| formula | case | functional | remark | ΔE_seg, most stable site, referenced to the like site in bulk CoSi2 (negative for binding) [eV] |
|---|---|---|---|---|
| Al_Si substitutional defect at the Σ3 (112)/[1-10] symmetric tilt GB in fluorite CoSi2 | number of solute atoms per unit GB area = 0.96 nm⁻² | RPBE | not checked against measurements | -0.47 |